formula & space group & case & method & remark & result \\
\hline
bare TiN(100) & - & C atom (in C2H5; bonded to 2 H and C, and to Ti of the surface) of the adsorbed product of the step AlEt3 → AlEt2* + Et*, coverage 0.86 per nm² & r2SCAN+rVV10 & the product may have lower forms & C–H bond length 1.10 Å; C-C bond distance 1.52 Å; d(C–Ti_surf) 2.17 Å; height relative to the topmost heavy atom of the surface before adsorption 2.3 Å \\
amorphous Ga2O3 & - & O atom (bonded to 3 Ga; 3.15 Å from the defect) at an O vacancy holding two H (charge 0; as two H on metals; the missing O was bonded to 3 Ga; nearest metals Ga at 1.9 Å, Ga at 2.2 Å, Ga at 2.6 Å, Ga at 2.7 Å and Ga at 2.9 Å) & r²SCAN & such values missed their lab check; a learned potential made the glass & ¹⁷O C_Q 4.89 MHz; electric-field-gradient (EFG) asymmetry η 0.60 \\
magnesium aluminate spinel & Fd-3m & vanadium dopant on an aluminum site & r2SCAN with HSE06 band edges & this method missed its lab check on levels & zero-phonon energy for electron capture at a centre of charge +1 4.11 eV; Franck–Condon shift for electron capture at charge +1 1.13 eV; mean phonon energy E$_{ph}$ for capture of an electron by the +1 charge state 88 meV; lower limit of the Huang-Rhys parameter for electron capture at q = +1 12.8; classical electron capture barrier for charge state +1 1.98 eV; 300 K emission peak width (FWHM) for capture of a CBM electron by the +1 charge state 0.77 eV \\
CuAu-type InGaAs$_{2}$ & - & C$_\text{As}$–C$_\text{As}$, In and Ga in alternate (001) planes (the real alloy is mostly random), charge +2, C1 symmetry, local vibrational mode: the 3rd highest of 4 found about its light atoms & RPBE at r2SCAN's lattice & - & harmonic vibrational frequency (64-site supercell, single k-point) 298 1/cm \\
am-In$_{2}$O$_{3}$ & - & O atom (bonded to 4 In; 3.64 Å from the defect) at an O vacancy (charge +2; the missing O was bonded to 3 In; nearest metals In at 2.3 Å, In at 2.4 Å, In at 3.3 Å, In at 3.4 Å and In at 4.0 Å) & LAK on r2SCAN geometries & such values missed their lab check; a learned potential made the glass; includes a lasting rearrangement of the glass & ¹⁷O C_Q -1.89 MHz \\
complex of C_Se and an adjacent in-plane V_Se in a free-standing 2H-phase MoSe$_{2}$ monolayer & - & - & r2SCAN+rVV10 & such values missed their lab check & donor level (1+/0) above E$_{v}$ -0.22 eV; donor level (1+/0) below E$_{c}$ 1.79 eV; (+1/0) transition level referenced to vacuum -5.80 eV; acceptor level (0/1-) above E$_{v}$ 0.99 eV; acceptor level (0/1-) below E$_{c}$ 0.58 eV; (0/-1) transition level referenced to vacuum -4.59 eV \\
gaseous Te(NEt2)(OH) & - & name: (diethylamido)(hydroxo)tellurium & r2SCAN-D4//ωB97X-D3(BJ) & not checked against measurements & vertical ionization energy 7.80 eV; adiabatic EA 0.84 eV; negative-ion vertical detachment energy 2.00 eV \\
adsorbate-free bixbyite Y$_{2}$O$_{3}$(111) & - & etch step *YBr + HBr(g) → *YBr-Br + H (on 1 O) (HBr splitting its H-Br bond; once the site has reacted with 1 HBr), 1.94 nm² cell & r2SCAN+rVV10 & not checked against measurements; no saddle was found & activation energy barrier with the start of the path taken as zero 0.00 eV \\
P42/nmc HfO$_{2}$ containing 3.12 cation% Mg, compensating O vacancies on 1.56% and further uncompensated O vacancies on 1.56% of the O sites & - & stress-free, one quasi-random Hf31MgO62 cell & GGA-PBEsol & not checked against measurements; the tetragonal cell is distorted, and is tetragonal only on average & computed bandgap energy (counting any defect levels) 1.45 eV \\
(La, Nb) co-doped monoclinic ZrO$_{2}$ (P21/c) with 6.25% La and 6.25% Nb on the cation sites & - & clamped to the polar phase's (001) plane at -2% biaxial strain, in its own lowest orientation, one quasi-random Zr28La2Nb2O64 cell & r2SCAN+rVV10 & - & mean bond distance of La to its bonded neighbours 2.340 Å \\
Ta & Im-3m & Cr on Ta's site at the 1/2⟨111⟩ screw dislocation, Burgers vector 1/2⟨111⟩, line along ⟨111⟩, one defect per 8.5 Å of line & GGA-PBEsol & - & d$_{NN}$(Cr) in the bulk 2.75 Å; Löwdin partial charge of Cr in bulk material 0.34 e \\
the gas-phase abstraction ScCp2Cl + H → ScCp2 + HCl & - & - & transition-state theory with Eckart tunneling on r2SCAN-D4//ωB97X-D3(BJ) & not checked against measurements & base-10 logarithm of the limiting high-pressure rate constant k$_{∞}$ in cm³ molecule⁻¹ s⁻¹ at 100 °C -16.0; base-10 logarithm of the limiting high-pressure rate constant k$_{∞}$ in cm³ molecule⁻¹ s⁻¹ at 200 °C -14.3; base-10 logarithm of the limiting high-pressure rate constant k$_{∞}$ in cm³ molecule⁻¹ s⁻¹ at 300 °C -13.4; base-10 logarithm of the limiting high-pressure rate constant k$_{∞}$ in cm³ molecule⁻¹ s⁻¹ at 400 °C -12.9 \\
oxygen vacancy in amorphous gallium–tin oxide (Ga:Sn atomic ratio 1:1) & - & 12 sampled sites that can trap electrons, Fermi level at the conduction band minimum & HSE06 (relaxed in HSE06) & a learned potential made the glass; not checked against measurements & sites stable in the +2 charge state, as a share of all sites 58 %; sites stable in the 0 charge state, as a share of all sites 42 % \\
reaction Ni(CH2CHCH2)(Cp)* → Ni(CH2CHCH)(Cp)* + H* on Si-terminated NiSi2(111) precovered with 7.8 Cl per nm² & - & 1.15 nm² cell & rev-vdW-DF2 & this method missed its lab check on clean surfaces' barriers; the surface itself rearranges; the layer rearranges into a higher form than its reference, and a lower one may exist; it binds differently on the clean surface & transition-state destabilisation relative to the clean surface, both energies referenced to the gas (positive = less stable) 2.00 eV \\
wurtzite AlN & P63mc & Os on Al's site, charge +3, spin 1, about C3v symmetry, nucleus: N with 4 Al at 1.86 to 1.91 Å, 3.7 Å from the atom with the most spin, mean of 6 alike & PBEsol on HSE06 geometries & - & isotropic part of the nitrogen-14 hyperfine tensor 0.70 MHz; nitrogen-14 anisotropic hyperfine parameter (A∥ − a)/2 0.29 MHz; ¹⁴N NQCC 0.12 MHz; spin density integrated over the atom's Voronoi cell 0.011 electrons \\
AlH(CH$_{3}$)$_{2}$ on the Al-terminated (110) surface of γ-TiAl bearing 7.3 I atoms per nm² & - & 1.37 nm² cell & r2SCAN+rVV10//rev-vdW-DF2 & the layer has a lower arrangement that the search missed; the search may have missed a lower arrangement of the layer; may include a further rebuilding of the surface; the slab's lower magnetic state isn't used; a rough estimate, and no saddle; the path's top lies elsewhere & barrier to passage of the molecule through the surface layer, measured from the gas phase 0.20 eV \\
vacant O site near the interface of orthorhombic-phase HfO$_{2}$(100) on amorphous Al$_{2}$O$_{3}$ & - & 2.1 Å into the orthorhombic HfO2 from interface 2, at a site bonded to 3 Hf & HSE & one site in one model; a metastable level; this method missed its lab check & (-1/-2) charge transition level above the VBM of amorphous Al$_{2}$O$_{3}$ 4.61 eV; CTL (-1/-2) depth below the a-Al$_{2}$O$_{3}$ CBM 0.83 eV \\
SiH$_{2}$(CH$_{3}$)$_{2}$ + H$_{2}$ → SiH$_{3}$CH$_{3}$ + CH$_{4}$ (gas-phase protonolysis) & - & - & ωB97X-D3(BJ) & - & length of the first reactant's silicon–carbon bond undergoing reaction 1.87 Å; BO_Mayer(Si–C) of the reacting bond in reactant 1 1.10; Hirshfeld stockholder charge of the first reactant's silicon atom 0.34 e; length of the reacting H–H bond in the second reactant 0.76 Å; MBO of the reacting H–H bond in reactant 2 1.00 \\
atomic Ge incorporated interstitially in silicon-rich a-SiN:H ([H] = 13 at.%) & - & charge 0, mean over cells' lowest sites & r2SCAN+rVV10 on r2SCAN geometries & not checked against measurements; the glass is a bond-switching model & E$_{sol}$ (ref. bulk Ge) 0.85 eV; solution energy (atomic Ge reference) -3.21 eV \\
Ba,Nb-codoped polar orthorhombic HfO$_{2}$ (Pca2₁) with 6.25% Ba and 12.5% Nb on the cation sites & - & stress-free, one quasi-random Hf26Nb4Ba2O64 cell, uniform polarization reversal through the tetragonal structure & r2SCAN+rVV10 & this method missed its lab check; real films switch at far lower fields & intrinsic coercive field for forward switching, from the steepest slope of the energy path 14.1 MV/cm; backward-switching intrinsic E$_{c}$, from the steepest gradient of the energy–polarization path 13.8 MV/cm \\
a-SiO$_{2}$ slab with a surface OH concentration of 4.1 per nm² & - & reaction (O)2SiHCl* + H2O → (O)2SiH(OH)* + HCl (co-reactant's ligand exchange; following O-H* + SiHCl3 → O-SiHCl2* + HCl and then O-H* + O-SiHCl2* → (O)2SiHCl* + HCl; the grafted Si is bonded to two O of the surface), 1.45 nm² cell & transition-state theory on HSE06-D3(BJ)//r2SCAN+rVV10 & r2SCAN+rVV10 missed its lab check on barriers; one patch of a glass that a learned potential made; the saddle may be that of another motion & log10 of the rate constant (s⁻¹) for reaction from the adsorbed state at 300 °C 2.9; log10 of the rate constant (s⁻¹) for reaction from the adsorbed state at 400 °C 4.0 \\
tausonite (strontium titanate) & - & Gd$_\text{Sr}$ & DD-RSH-CAM & - & nearest-neighbor Gd-O distance (charge state +1) 2.45 Å; Gd displacement from the ideal lattice site, charge state +1 0.14 Å; nearest-neighbor Gd-O distance (charge state 0) 2.44 Å; Gd displacement from the ideal lattice site, charge state 0 0.18 Å \\
otherwise hydrogen-covered (110) surface of silicon & - & reaction Si(SiH3)4(g) → Si(SiH3)3* + SiH3* (dissociative adsorption) at two bonded surface atoms (bare Si and bare Si), 1.25 nm² cell & r2SCAN+rVV10 & - & length of the new Si-Si bond in the product (shorter of two) 2.36 Å; length of the new Si-Si bond in the product (longer of two) 2.42 Å \\
CH$_{3}$NCCH$_{2}$* → CH$_{3}$N* + CH$_{2}$C* on Al-terminated Ni$_{2}$Al$_{3}$(10-11) & - & - & harmonic transition-state theory on rev-vdW-DF2 & this method missed its lab check on barriers; the barrier may be far too high, as the path may not begin at the reactant's lowest pose & log10 k$_{fwd}$ (s⁻¹) at 200 °C -3.1; log10 k$_{fwd}$ (s⁻¹) at 300 °C -0.3; log10 k$_{fwd}$ (s⁻¹) at 400 °C 1.8; log₁₀(k_−1/s⁻¹), reverse step, per site with θ = 1 for each reacting adsorbate, T = 300 °C -5.8; log10 of the reactive sticking probability at 300 °C 0.0 \\
gaseous Mo(OEt) & - & name: ethoxomolybdenum & binary-encounter-Bethe (BEB) theory on G0W0 levels//ωB97X-D3(BJ) & not checked against measurements & σ$_{ion}$ (total, electron impact, 50 eV) 14.3 Å²; σ$_{ion}$ (total, electron impact, 70 eV) 14.9 Å²; σ$_{ion}$ (total, electron impact, 100 eV) 14.4 Å²; σ$_{ion}$ (total, electron impact, 200 eV) 11.4 Å²; σ$_{ion}$ (total, electron impact, 500 eV) 6.72 Å²; σ$_{ion}$ (total, electron impact, 1000 eV) 4.08 Å² \\
adlayer of chd on Al/Ru-terminated RuAl(110) & - & 1.01 nm² cell, chd: 1,3-cyclohexadiene & rev-vdW-DF2 & - & work function of the adsorbate-covered surface at 3.9 per nm² 3.46 eV; mean Bader partial charge summed over each adsorbate, at 3.9 adsorbates per square nanometer -0.56 e \\
GaN (gallium nitride) & - & Ca$_\text{Ga}$, charge +1, spin 1, about Cs symmetry, nucleus: Ga with 4 N at 1.93 to 1.95 Å, 4.68 Å from the atom with the most spin, mean of 2 alike & DD-PBE0 on HSE06 geometries & - & spin density integrated over the atom's Voronoi cell 0.003 electrons \\
H-terminated Ge(111) (one H per surface Ge atom) & - & etch step (*Ge)Ge(OH)3 + HF(g) → *GeH + GeF(OH)3(g) (HF breaking the last Ge-Ge back bond), 1.25 nm² cell & rev-vdW-DF2//r2SCAN+rVV10 & r2SCAN+rVV10 missed its lab check on barriers & intrinsic activation barrier (referenced to the adsorbed reactants) 1.89 eV; ΔE‡ measured from the separated reactants 1.30 eV; reverse activation energy relative to the adsorbed products 1.32 eV \\
amorphous indium gallium zinc oxide with an atomic ratio of In:Ga:Zn = 1:3:2 & - & Ga atom (bonded to 5 O at 1.84 to 2.08 Å), defect-free, quenched sample 6 & r²SCAN & such values missed their lab check; a learned potential made the glass & ⁷¹Ga quadrupole coupling constant (C_Q) -19.7 MHz; electric-field-gradient (EFG) asymmetry η 0.56 \\
GaP (gallium phosphide) & - & Si$_\text{Ga}$–Vac$_\text{Ga}$, charge +1, spin 3/2, about Cs symmetry, nucleus: P with 1 Si at 2.26 Å and 2 Ga at 2.40 Å, 3.87 Å from the atom with the most spin & HSE & the ground state is unsure; the isotropic part lacks core polarization & smallest-magnitude principal value of the ³¹P hyperfine tensor 149 MHz; ³¹P hyperfine parameter A$_{yy}$ (principal value of intermediate magnitude) 151 MHz; ³¹P HFC A$_{zz}$ (principal value of largest magnitude) 233 MHz \\
amorphous indium gallium zinc oxide with an atomic ratio of In:Ga:Zn = 3:2:1 & - & O atom (bonded to 2 In and 1 Ga; to 2 In and 2 Ga without the defect; 3.05 Å from the defect) at an O vacancy (charge 0; the missing O was bonded to 1 In, 2 Ga and 1 Zn; nearest metals Ga at 1.8 Å, In at 1.8 Å, Zn at 2.5 Å, Ga at 2.5 Å and Ga at 3.5 Å) & HSE06 on r2SCAN geometries & such values missed their lab check; a learned potential made the glass & ¹⁷O C_Q 1.68 MHz \\
PdSi (palladium monosilicide) & Pnma & unsupported nanowire of diameter 1.36 nm with its axis along [010], made, 34 atoms per repeat, as Pd17Si17 & r²SCAN & not checked against measurements & energy per atom relative to the bulk crystal at 0 K 0.452 eV per atom; excess energy per unit nominal surface area at 0 K 1.67 J/m^2 \\